First-principles data

Formula	Space group	System	Method	Remark	Result
orthorhombic V3Nb4C2N5	Imm2	tantalum-on-niobium substitution (site 3 of 4), 12.5% Ta	r2SCAN	-	density of states within about 0.4 eV of the Fermi level 0.439 states/eV per atom; spin polarisation near the Fermi level 30.03 %; net spin moment of the cell 7.337 μB; largest spin moment on one atom 1.709 μB
rhombohedral Mg12B23C	R32	far pair	HSE06	-	density of states within about 0.4 eV of the Fermi level 0.171 states/eV per atom
orthorhombic ordered Ta1.5Nb2.5W3	Amm2	-	BEEF-vdW	-	density of states within about 0.4 eV of the Fermi level 0.841 states/eV per atom
trigonal Pt3TiSi6	P3m1	-	LDA	-	density of states within about 0.4 eV of the Fermi level 0.378 states/eV per atom
rhombohedral AlRu4Nb2Ti	R-3m	neutral ruthenium antisite on the aluminum site, 32-atom cell	MS0	-	density of states within about 0.4 eV of the Fermi level 0.387 states/eV per atom
tetragonal ZnAgAu4Mg2	P4/mmm	neutral interstitial nitrogen, 32-atom cell	GAM	-	density of states within about 0.4 eV of the Fermi level 0.259 states/eV per atom
Mg2PdGa8	P4/mmm	neutral Pd-on-Mg antisite, 33-atom cell	HSE06	-	density of states within about 0.4 eV of the Fermi level 0.307 states/eV per atom
hexagonal CuPdCa2P2	P-6m2	platinum-on-palladium substitution, 1 in 4	LDA	doubtful	density of states within about 0.4 eV of the Fermi level 0.293 states/eV per atom